First-principles data

Compound	Case	Theory	Remark	Core-level Ru 3d5/2 binding energy (from the Fermi level, calibrated to one measured line) [eV]	Core-level Ru 3d5/2 binding-energy shift (relative to the substrate's own line) [eV]	Initial-state part of the Ru 3d5/2 shift (relative to the substrate's own line) [eV]	Final-state (screening) part of the Ru 3d5/2 shift (relative to the substrate's own line) [eV]
ruthenium (0001) bearing a complete H adlayer in the fcc positions	surface Ru atom (bonded to 2 H and 9 Ru; level with the adsorbate-free surface's top heavy atom; one of 3 alike) beside reacted SiMe2(NMe2)2 (turned into C6H19N2Si (with H from the slab, with no bond to the surface)), coverage = 0.99/nm2	r2SCAN ΔSCF on r2SCAN+rVV10 geometries	its lab check passed, but had no case like this; other products may be lower	279.72	-0.28	-0.22	-0.06